Computed values

| Compound | System | Theory | Result |
|---|---|---|---|
| dissociation of adsorbed CH2CCHC into adsorbed CHCCHC and H on Ni(111) | - | rev-vdW-DF2 | C-H distance in the transition state (breaking bond) 1.36 Å; magnitude of the transition state's imaginary frequency (rigid slab) 544 cm-1; net Bader charge on the adsorbate in the transition state -0.90 e; zero-point correction to the forward barrier -0.16 eV |
| cyclo[CCH(O)CH2CH2CHCHCH2CH2]* + * → cyclo[CCH(O)CH2CH2CCHCH2CH2]* + H* over Ir(111) | - | rev-vdW-DF2 | C-H distance in the transition state (breaking bond) 1.44 Å; magnitude of the transition state's imaginary frequency (rigid slab) 501 cm-1; net Bader charge on the adsorbate in the transition state -0.66 e; zero-point correction to the forward barrier -0.08 eV |
| dissociation of adsorbed CH2C(O)CHCCHC into adsorbed CHC(O)CHCCHC and H on Ru(0001) | - | rev-vdW-DF2 | C-H distance in the transition state (breaking bond) 1.66 Å; magnitude of the transition state's imaginary frequency (rigid slab) 850 cm-1; net Bader charge on the adsorbate in the transition state -1.49 e; zero-point correction to the forward barrier -0.15 eV |
| conversion of surface-bound cyclo[C(CC)CHCH(O)CHCHCH] to cyclo[C(CC)CCH(O)CHCHCH] by O adatoms, with OH* as co-product, on Mo(111) | - | rev-vdW-DF2 | C-H distance in the transition state (breaking bond) 1.40 Å; H-O distance in the transition state (forming bond) 1.24 Å; magnitude of the transition state's imaginary frequency (rigid slab) 1381 cm-1; net Bader charge on the adsorbate in the transition state -3.23 e; zero-point correction to the forward barrier -0.11 eV |
| the reaction CH3N* → CH2N* + H* on Co(0001) | - | rev-vdW-DF2 | C-H distance in the transition state (breaking bond) 1.50 Å; magnitude of the transition state's imaginary frequency (rigid slab) 880 cm-1; net Bader charge on the adsorbate in the transition state -0.67 e; zero-point correction to the forward barrier -0.14 eV |
| CH2* dissociation to CH* + H* on the Al3Sc(111) surface exposing both Al and Sc | - | rev-vdW-DF2 | C-H distance in the transition state (breaking bond) 1.71 Å; magnitude of the transition state's imaginary frequency (rigid slab) 1081 cm-1; net Bader charge on the adsorbate in the transition state -2.01 e; zero-point correction to the forward barrier -0.17 eV |
| decomposition of CHNH2* into CNH2* and H* over Si/Ti-terminated TiSi2(131) in the C54 phase (lattice constants ordered a < b < c) | - | rev-vdW-DF2 | C-H distance in the transition state (breaking bond) 1.62 Å; magnitude of the transition state's imaginary frequency (rigid slab) 1066 cm-1; net Bader charge on the adsorbate in the transition state -1.39 e; zero-point correction to the forward barrier -0.13 eV |
| conversion of surface-bound cyclo[C(CHCH3)CHCHCHCH] to cyclo[C(CHCH2)CHCHCHCH] by O adatoms, with OH* as co-product, on Rh(211) | - | rev-vdW-DF2 | C-H distance in the transition state (breaking bond) 1.35 Å; H-O distance in the transition state (forming bond) 1.38 Å; magnitude of the transition state's imaginary frequency (rigid slab) 1566 cm-1; net Bader charge on the adsorbate in the transition state -0.83 e; zero-point correction to the forward barrier -0.15 eV |
| reaction Cu(iPr-amd)* → Cu(CH3CH(CH2)NC(CH3)NCH(CH3)CH3)* + H* on Al-terminated θ-CuAl2(001) precovered with 15.9 Al per nm² | 1.83 nm² cell, iPr-amd: N,N'-diisopropylacetamidinate | rev-vdW-DF2 | C-H distance in the transition state (breaking bond) 1.64 Å; magnitude of the transition state's imaginary frequency (rigid slab) 1279 cm-1; net Bader charge on the adsorbate in the transition state -2.70 e; zero-point correction to the forward barrier -0.21 eV |
| CH3CH2CH2CH* dissociation to CH3CH2CH2C* + H* on the CoSi(100) surface exposing both Co and Si | - | rev-vdW-DF2 | C-H distance in the transition state (breaking bond) 1.64 Å; magnitude of the transition state's imaginary frequency (rigid slab) 604 cm-1; net Bader charge on the adsorbate in the transition state -0.97 e; zero-point correction to the forward barrier -0.13 eV |
| H atom transfer from adsorbed CH3CHC to the Si-terminated Mo3Si(110) surface, leaving CH2CHC* | - | rev-vdW-DF2 | C-H distance in the transition state (breaking bond) 1.71 Å; magnitude of the transition state's imaginary frequency (rigid slab) 631 cm-1; net Bader charge on the adsorbate in the transition state -1.52 e; zero-point correction to the forward barrier -0.16 eV |
| the reaction CHCHN* → CCHN* + H* on Al/Ni-terminated NiAl(110) | - | rev-vdW-DF2 | C-H distance in the transition state (breaking bond) 1.71 Å; magnitude of the transition state's imaginary frequency (rigid slab) 717 cm-1; net Bader charge on the adsorbate in the transition state -2.23 e; zero-point correction to the forward barrier -0.14 eV |